Computed values

[r²SCAN] MoSi2 (space group I4/mmm), cleavage through a sheet of N on Si sites in the (001) plane, C11b structure, 2.44 N per nm² or 1 per 4 primitive cells of the plane, neutral cell, cut between atomic planes 1.33 Å apart, with Si outermost on both sides (remark: not checked against measurements): change in the work of rigid separation from the pure host value, per nitrogen atom = -2.54 eV, maximum traction under rigid separation = 29.5 GPa, relative change in cohesive strength (peak traction) vs. the pure crystal = -16.6 %